GaAl2BAs4 (Cm), neutral Al vacancy (site 1 of 2), 32-atom cell by DFT (LDA) => calculated gap between filled and empty levels 0.000 eV
monoclinic ZnCdSi₂O₆ (No. 8) by DFT-PBEsol => formation energy -2.05 eV/atom
MnSb4, (110) film, about 8 Å thick, with Bi for the outermost Sb by LDA (VWN) => density of states within about 0.2 eV of the Fermi level 0.660 states/eV per atom, spin polarisation near the Fermi level 6.50 %, largest spin moment on one atom 3.458 μB
zinc-blende ZnO(110) surface, 11.3 Å film by DFT (r2SCAN) => ionization potential 6.10 eV [measured: ZnO (P63mc): ionisation energy = 7.4 eV]
monoclinic Mg₂Zn₄S₃Te₃(010) surface (No. 8), 12.4 Å film by PBEsol+D3(BJ) (remark: doubtful: it includes the strain energy of another functional's geometry) => surface energy 0.48 J/m2
cubic Ru₂FeSn(110) surface (No. 225), 6.5 Å film by DFT-PBEsol => magnetic moment 0.88 μB/atom
hcp gadolinium metal(0001) surface, 8.7 Å film by revPBE => magnetic moment 8.17 μB/atom
orthorhombic indium sesquioxide(100) surface (No. 60), 15.9 Å film by DFT-PBEsol => surface energy 1.16 J/m2
Nb4CN (P21/m), (010) surface, 9.3 Å film by DFT-PBEsol => work function 3.51 eV
trigonal InAlN₂ (No. 156) by DFT-PBE => calculated smallest direct gap 0.879 eV [measured: Al0.5In0.5N (alloy, wurtzite, P63mc): optical gap = 2.56 eV (film, sputtered on sapphire, degenerate n-type 10^20-10^21 cm-3, Burstein-Moss shifted)]
rhombohedral Ti₂N₂ClBr (No. 160), 2D sheet, 1 layer by rSCAN (remark: doubtful) => electron affinity 5.37 eV
Sn5Si3 (P-43m) by DFT-PBEsol => volume 30.1 Å³/atom